With r2SCAN on PBEsol geometries, we obtain for randomly placed interstitial C atoms in Ni2Si [Pnma] (6.2 per 100 lattice sites) an approximate relative contribution of silicon to the PDOS at EF of 6 %, an approximate relative contribution of nickel to the PDOS at EF of 92 % and an approximate relative contribution of carbon to the PDOS at EF of 2 %. Calculations on the transition state for diffusion of C into the Si-terminated C49-TiSi2(021) surface (axes a < c < b, 1.2 C atoms/nm², between its most stable site up to 2.37 Å deep and that 2.37 to 4.73 Å deep) with rev-vdW-DF2 (remark: the real surface would probably be partly covered by its own adatoms) yield a ν⊥(C) (lower of two modes perpendicular to the path, fixed host) of 450 cm-1 and a frequency ν of the stiffer of the two C vibrations perpendicular to the diffusion path, host held fixed of 797 cm-1. With r2SCAN+rVV10, we obtain for the short-circuited TiN(111)/wz-Al0.67Sc0.33N(0001)/TiN(111) heterostructure with each electrode terminated by its Ti plane (8 cation planes thick, ordered alloy with zigzag chains of the rarer cation, rock-salt TiN strained to fit the film, single domain, with 1/3 O added for each outermost cation at its top interface, polarized toward the top interface, at the interface that the polarization points toward) (remark: not checked against measurements; the electrode is strained by up to 5.6%) a distance between the film's outermost cation plane and the first electrode plane of 2.91 angstrom, a corrugation of the electrode plane nearest the film of 0.24 angstrom, an areal Bader charge density of the nearer half of the electrode of 2.61 e/nm², an average net charge on the film's outermost nitrogen atoms from Bader analysis of -2.23 e, an average net charge on the film's outermost oxygen atoms from Bader analysis of -1.50 e and a z(outermost N) − z(outermost cations) in the film (z pointing outward) of -0.53 angstrom. With r2SCAN with semicore states, we obtain for a Ga atom (bonded to 4 O at 1.84 to 1.89 Å) in amorphous In-Ga-Zn-O (In:Ga:Zn = 1:4:1) (no defects, quench #8) (remark: such values missed their lab check; a learned potential made the glass) a quadrupole interaction constant C_Q of the ⁷¹Ga nucleus of -19.1 MHz. With r²SCAN, we obtain for an O atom (bonded to 2 Ga; to 2 Ga and 1 Zn without the defect; 1.49 Å from the defect) at interstitial H (charge +1; as a hydroxyl; nearest metals Ga at 2.3 Å, Zn at 2.4 Å, Ga at 2.4 Å, Ga at 2.6 Å and Zn at 2.7 Å) in gallium zinc oxide (amorphous, 1 Ga per 2 Zn) (remark: such values missed their lab check; a learned potential made the glass) a C_Q (e²qQ/h) of ¹⁷O of -3.70 MHz and an asymmetry parameter of the nuclear quadrupole interaction of 0.55. With r2SCAN+rVV10//rev-vdW-DF2, we obtain for HI(ads) on (Al,Rh)-terminated RhAl(110) with I preadsorbed at 4.9 nm⁻² (slab area 1.01 × 10⁻¹⁴ cm² per cell) (remark: the same calculation in rev-vdW-DF2 missed its lab check on clean surfaces; an adsorbed state may be short-lived) an energy of adsorption (negative = exothermic) of -0.35 eV. With rev-vdW-DF2, we obtain for the band of the wag of NH2 bonded to two Ru (2 modes per cell) at the reacting site after the step N2H4 → NH2* + NH2* (N2H4 dissociates at its N-N bond) on adsorbate-free Ru(0001) (computational cell 1.0 nm² in area) (remark: such values missed their lab check in r2SCAN+rVV10; the product may have lower forms) an intensity-weighted band center in the harmonic approximation of 690 cm-1. Calculations on a Pd substitutional (Pd(C)) in diamond (carbon) (N↑ − N↓ equivalent to 1 μB at q = +1 and 2 μB at q = 0) with DD-r2SCAN (remark: the spin is unsure; such values missed their lab check) yield a ΔE_rel at q = +1, initial geometry q = 0 of 0.26 eV, a Huang–Rhys S of the final charge state +1 after a vertical transition at the geometry of charge state 0 of 7.7, an accepting-mode phonon energy ħΩ for charge state +1, along the +1/0 configuration coordinate of 34 meV, a ΔE_rel at q = 0, initial geometry q = +1 of 0.24 eV, a Huang–Rhys S of the final charge state 0 after a vertical transition at the geometry of charge state +1 of 7.2 and an accepting-mode phonon energy ħΩ for charge state 0, along the +1/0 configuration coordinate of 33 meV. With r2SCAN with HSE06 band edges, we obtain for a Ti interstitial (Ti(i)) in magnesium aluminum oxide spinel [No. 227] (remark: a lower state may be missing; an unsure finite-size correction; such peaks were too low in GaN) a PL peak position for radiative hole capture by the +2 charge state of 2.94 eV. With LAK on r2SCAN geometries, we obtain for an O atom (bonded to 2 In and 2 Zn; 3.29 Å from the defect) at an O vacancy (charge 0; the missing O was bonded to 4 Zn; nearest metals Zn at 1.6 Å, Zn at 1.7 Å, Zn at 1.8 Å, Zn at 2.0 Å and Zn at 3.4 Å) in indium zinc oxide (amorphous, 1 In per 5 Zn) (remark: such values missed their lab check; a learned potential made the glass) a C_Q (e²qQ/h) of ¹⁷O of 2.72 MHz. Calculations on the elementary step Al(N(CH3)2)3Cl* → Al(N(CH3)2)3* + Cl* over the Al–Ru-terminated (110) surface of RuAl with rev-vdW-DF2 (remark: this method missed its lab check) yield an activation energy from the adsorbed reactant of 0.47 eV. With r²SCAN, we obtain for the Σ17 (410)[001] symmetric tilt grain boundary in fcc Cu (uniaxially strained along the GB normal at 0 K with no lateral relaxation, 54-site bicrystal, minimum width 3.6 Å, GB spacing 12 Å) (remark: not checked against measurements) a Δσ_ITS relative to the perfect crystal pulled along the same direction in its primitive cell of -39.8 %.